First-principles data

At the SCAN level, TaNb3B4 in Cm shows a density of states within about 0.4 eV of the Fermi level of 0.225 states/eV per atom.

At the GAM level, AlVO4 in Cmcm shows a theoretical smallest direct gap of 3.040 eV.

At the hybrid DFT (HSE06) level, Au3GeBi2 in I4/mmm shows a volume of 23.5 Å³ per atom.

At the DFT (r2SCAN) level, Ba3TaN3 in Cmcm shows a theoretical band gap of 0.65 eV.

According to MACE-MPA-0+D3(BJ) (machine-learned potential), Ga3AlNAs3 in Pm (biaxially strained by -0.5% in the (001) plane) (remark: without LO-TO splitting) has a highest zone-center phonon frequency of 448 cm⁻¹.

At the DFT (r2SCAN) level, RaAuSeF in P4/nmm shows a hole mass (harmonic mean over directions) of 0.493 m_e.

According to DFT (r2SCAN), ScGe2 in Cmcm (uniaxially strained by +1.2% along [001]) has a volume of 18.5 Å³ per atom.

According to PBEsol+DMFT, SrHfNiAs2 in I-4m2 has a largest lasting moment of a d shell in the paramagnet of 0.034 μB and a largest instantaneous moment of a d shell of 0.988 μB.

At the PET-OMat-S (machine-learned potential) level, LuCoSi in P4/nmm (remark: without LO-TO splitting) shows a highest zone-center phonon frequency of 364 cm⁻¹.

According to DFT (r2SCAN), MgZnO2 in Cm has a volume of 11.8 Å³ per atom.

According to PET-MAD-S 1.6 (machine-learned potential), Mg2Sc2Cu3 in R-3m has a formation energy of -0.15 eV per atom.

According to HSE06+D3(BJ), 1T-NbSe2 (at a pressure of 2 GPa) (remark: without LO-TO splitting) has a highest zone-center phonon frequency of 341 cm⁻¹.

At the DFT-PBEsol level, Bi2InO4F in C2/m shows a static dielectric constant of 36.7.

At the r²SCAN+D4 level, CaGa2SiP4 in I-42m shows a mean electron effective mass of 0.14 electron masses.

According to DFT (r2SCAN), YSc2In3Te6 in C2/m has a formation energy of -1.06 eV per atom.

According to DFT (r2SCAN), Nb in Fddd (+1.5% biaxial strain in the (010) plane) has a lowest optical phonon at the zone centre (negative if imaginary) of 51.23 cm⁻¹.

At the Stillinger-Weber (force field) level, Zn5S2Te3 in I-4m2 shows a shear modulus (Hill average) of 25.44 GPa, a Young's modulus (Hill average) of 68.77 GPa, an elastic constant C11 of 143.9 GPa, an elastic constant C12 of 53.14 GPa, an elastic constant C13 of 57.95 GPa and an elastic constant C33 of 87.81 GPa.

At the HSEsol level, Mn2Co3Al in Cmmm (biaxially strained by +2.25% in the (100) plane) shows a theoretical band gap of 0.00 eV.

At the PET-MAD-S 1.6 (machine-learned potential) level, Rb2NaGaI4 in P2/m (at a pressure of 4 GPa) shows a volume of 34.6 Å³ per atom.

At the SCAN+rVV10 level, Ba2Cu2MnO2Se2 in I4/mmm shows a net magnetic moment of 0.55 μB per atom.

At the DFT-PBEsol level, Hf3TiO8 in Immm (using the Hf3SiO8 cell parameters) (remark: doubtful: two programs disagree under PBEsol) shows a static dielectric constant of 39.9.

According to DFT-PBEsol, Cs2KRbAu2P2 in Pm (remark: without LO-TO splitting) has a highest zone-center phonon frequency of 308 cm⁻¹.

At the DFT-PBEsol level, Ba2Li3Ge in R-3m (using the Ba2Mg3Ge cell parameters) (remark: without LO-TO splitting) shows a highest zone-center phonon frequency of 304 cm⁻¹.

At the rSCAN level, CaS in P63/mmc (uniaxially strained by -0.5% along [11-20]) shows a theoretical smallest direct gap of 3.284 eV. Measurements on unstrained CaS (phase not stated) find a smallest direct gap of 5.34 eV (2 K, at X).

According to DFT-PBEsol, ZrMo2O8 in Pmn21 (-2% uniaxial strain along [001]) (remark: doubtful: the cell isn't fully relaxed) has a static dielectric constant of 12.2.

At the DFT (r2SCAN) level, Mg3CdO4 in Pmmm (remark: without LO-TO splitting) shows a highest zone-center phonon frequency of 596 cm⁻¹.

According to DFT (r2SCAN), Fr2TlGaCl6 in Fm-3m (using the Fr2TlInCl6 cell parameters) has a mean distance to the nearest neighbour of 2.791 Å and a mean distance from the Ga site to its 6 nearest neighbours of 2.405 Å.

At the DFT (r2SCAN) level, MgLaCu2 in R-3m shows a density of states within about 0.2 eV of the Fermi level of 0.691 states/eV per atom, a mean Fermi velocity of 4.770 10⁵ m/s, a Drude plasma energy (mean over directions) of 4.931 eV, a Drude plasma energy (in the basal plane) of 5.591 eV, a resistivity times mean free path, ρλ (mean over directions) of 11.69 10⁻¹⁶ Ω m² and a resistivity times mean free path, ρλ (in the basal plane) of 9.294 10⁻¹⁶ Ω m².

According to PET-OMat-S (machine-learned potential), MgCdHg3S5 in R3m has an elastic constant C44 of 14.99 GPa, a Poisson's ratio (Hill average) of 0.348, a longitudinal speed of sound in a polycrystal of 3.600 km/s, a transverse speed of sound in a polycrystal of 1.737 km/s and an elastic Debye temperature of 196.2 K.

At the DFT (r2SCAN) level, marcasite FeS2 in Pnnm shows a bulk modulus of 156 GPa. In experiments on FeS2 (Pnnm), the bulk modulus is 146.5 GPa (marcasite, 298 K, DAC XRD compression).

At the DFT (r2SCAN) level, chalcopyrite AgAlSe2 in I-42d (uniaxially strained by -2% along [100]) shows a static dielectric constant of 8.4.

According to DFT-PBEsol, SrCaNi2C2 in Fmmm has a volume of 16.4 Å³ per atom.